Calculated properties

| crystal | symmetry | system | method | remark | Seebeck coefficient at 600 K (doping 1e+18 per cm³) [μV/K] | Seebeck coefficient at 600 K (doping 1e+19 per cm³) [μV/K] | Seebeck coefficient at 600 K (doping 1e+20 per cm³) [μV/K] | Seebeck coefficient at 600 K (doping 1e+21 per cm³) [μV/K] |
|---|---|---|---|---|---|---|---|---|
| PdTa2Se6 | C2/m | conduction electrons | r2SCAN + spin-orbit coupling | The undoped crystal's own electrons and holes change the coefficient by 10 μV/K or more up to 10²¹ per cm³ at 300 K, up to 10²¹ at 600 K and up to 10²¹ at 900 K, and the second set's often at heavier doping and lower temperature too. Those values hang on the overlap, and on giving electrons and holes the same relaxation time. r2SCAN can close a real gap. HSE06 gives these bands no gap | -15 | -15 | -16 | -17 |